First-principles data

HSE06+D3 predicts that InSbSe$_3$ [No. 62] has a net magnetic moment of 0.0 μB per atom.

r2SCAN+rVV10 predicts that the (310) surface of PdP$_4$F$_{12}$ [No. 217] has a surface energy of 0.1 J/m².

r2SCAN+rVV10 predicts that LiHg2InS4 [Pmn21] has a shear modulus of 15 GPa and a Young's modulus of 41 GPa.

Measurements on PbO (phase not stated) find a formation enthalpy of -217 kJ/mol (298 K). r2SCAN+rVV10 predicts that PbO [Aem2] has a formation energy of -1.3 eV per atom.